Calculated properties

GaP (F-43m), recoiling P atom, bonded to 4 Ga, 144-atom cell at 0 K, kicked along [-0.08 -1 -0.75], 33° from pointing at a bonded neighbour, on a line that passes 0.6 Å from the P atom 3.8 Å ahead by r²SCAN molecular dynamics → highest kinetic energy reached by any atom except the primary knock-on atom after a recoil of 6.91 eV 1.7 eV, highest kinetic energy reached by any atom except the primary knock-on atom after a recoil of 9.95 eV 2.3 eV, highest kinetic energy reached by any atom except the primary knock-on atom after a recoil of 11.9 eV 2.7 eV, highest kinetic energy reached by any atom except the primary knock-on atom after a recoil of 14.3 eV 3.1 eV, highest kinetic energy reached by any atom except the primary knock-on atom after a recoil of 17.2 eV 3.5 eV, highest kinetic energy reached by any atom except the primary knock-on atom after a recoil of 18.8 eV 3.8 eV
gallium mononitride (GaN) (P6₃mc, #186), struck Ga lattice atom, wurtzite lattice, 4 N nearest neighbours, simulation cell of 192 atoms at 0 K, initial velocity at roughly 3° to [112̄0] and 33° to the direction towards a bonded neighbour, along a line passing 0.2 Å from the Ga atom 3.2 Å in front by r²SCAN molecular dynamics → highest kinetic energy reached by any atom except the primary knock-on atom after a recoil of 11.9 eV 2.0 eV, highest kinetic energy reached by any atom except the primary knock-on atom after a recoil of 14.3 eV 2.8 eV, highest kinetic energy reached by any atom except the primary knock-on atom after a recoil of 17.2 eV 3.8 eV, highest kinetic energy reached by any atom except the primary knock-on atom after a recoil of 20.6 eV 5.3 eV, highest kinetic energy reached by any atom except the primary knock-on atom after a recoil of 24.8 eV 7.2 eV, highest kinetic energy reached by any atom except the primary knock-on atom after a recoil of 29.7 eV 9.6 eV
InGaAs2, recoiling Ga atom, CuAu-ordered zinc blende structure, bonded to 4 As, 144-atom cell at 0 K, kicked about 3° off [111], 5° from pointing at a bonded neighbour, on a line that passes 0.2 Å from the As atom 2.5 Å ahead by r²SCAN molecular dynamics → highest kinetic energy reached by any atom except the primary knock-on atom after a recoil of 6.91 eV 4.7 eV, highest kinetic energy reached by any atom except the primary knock-on atom after a recoil of 8.29 eV 5.9 eV, highest kinetic energy reached by any atom except the primary knock-on atom after a recoil of 9.95 eV 7.2 eV, highest kinetic energy reached by any atom except the primary knock-on atom after a recoil of 11.9 eV 8.9 eV, highest kinetic energy reached by any atom except the primary knock-on atom after a recoil of 13.1 eV 9.9 eV, highest kinetic energy reached by any atom except the primary knock-on atom after a recoil of 14.3 eV 11.0 eV